Calculations on Ta3VPd4 (I4mm) with LDA (remark: doubtful: it includes the strain energy of another functional's geometry) yield a formation energy referenced to the P4/nmm phases of TaPd and VPd of 19.25 meV/atom.

With RPA@r2SCAN, we obtain for Pd2VTa (P4mm, No. 99) a formation energy referenced to the P4/nmm phases of TaPd and VPd of 6.147 meV/atom.